Calculated properties

With ωB97X-D3(BJ), we obtain for gaseous ZrF4(NHMe2)⁻ (doublet, anion of: (dimethylamine)tetrafluorozirconium) (remark: the ion is at best metastable) a maximum F–Zr–N valence angle of 163 °. With ωB97M-V//ωB97X-D3(BJ), we obtain for the gas-phase dissociation HfF(NMe2)⁺ → Hf(NMe2)⁺ + F (remark: not checked against measurements) a reaction energy for dissociation at 0 K of 6.12 eV. Calculations on an O atom (bonded to 1 In and 2 Ga; to 1 In, 2 Ga and 1 Zn without the defect; 2.75 Å from the defect) at interstitial H (charge +1; as a hydroxyl; nearest metals Ga at 2.3 Å, Ga at 2.7 Å, In at 2.8 Å, Zn at 2.9 Å and In at 3.0 Å) in melt-quenched amorphous InGaZnO4 (quench rate 3 K/ps) with r2SCAN meta-GGA (remark: not checked against measurements; a learned potential made the glass; includes a lasting rearrangement of the glass; without the cell's charged background, about 0.2 eV higher per unit of positive charge; with the core hole its sign may differ) yield an O 1s binding energy shift in the initial-state approximation, relative to the O mean in the pristine film of 0.12 eV and an initial-state O 1s core-level binding energy shift relative to the same atom in the defect-free structure of 0.15 eV. With RPBE//r2SCAN+rVV10, we obtain for the reaction Ga* + 3 F* + 2 iPrOH(g) → Ga vacancy + GaF(OiPr)2(g) + 2 HF(g) at a top Ga atom (originally bonded to 3 F and 2 O) on F-terminated β-Ga2O3(010) (11.6 F/nm²) (1.37 nm² surface cell) (remark: r2SCAN+rVV10 missed its lab check on which materials etch; the surface is metastable, as it has a lower form) an overall reaction energy, normalised to the number of atoms removed of 2.81 eV.